According to LC-ωPBE, anti-ReO3 copper nitride (at the r2SCAN geometry) has a calculated band gap of 4.57 eV. As measured, Cu3N (Pm-3m) has an optical gap of 1.92 eV (anti-ReO3, UV-vis absorption).
According to HISS, scheelite calcium tungstate (at the r2SCAN geometry) has a calculated band gap of 6.48 eV.
At the vdW-DF-cx level, livingstonite HgSb4S8 shows a calculated band gap of 0.90 eV. As measured, it has a band gap of 1.68 eV.
At the an optimally tuned hybrid with spin-orbit coupling level, hashemite (barium chromate) (at the r2SCAN geometry) shows a calculated band gap of 5.15 eV. Measurements on it find a band gap of 2.6 eV.